Simulation summary

We ran r2SCAN meta-GGA on a Cu interstitial defect in amorphous Al₂₅Si₁₂.₅O₆₂.₅ (at.%) (Δμ_Cu = 0 (fcc Cu), ε_F = ε_VBM, site-averaged) (remark: the same calculation in HSE06 failed its lab check; a learned potential made the glass) and found that its defect formation energy E_f in the +2 charge state is -1.37 eV, its defect formation energy E_f in the +1 charge state is -0.82 eV, its defect formation energy E_f in the 0 charge state is 2.90 eV and its defect formation energy E_f in the -1 charge state is 5.68 eV.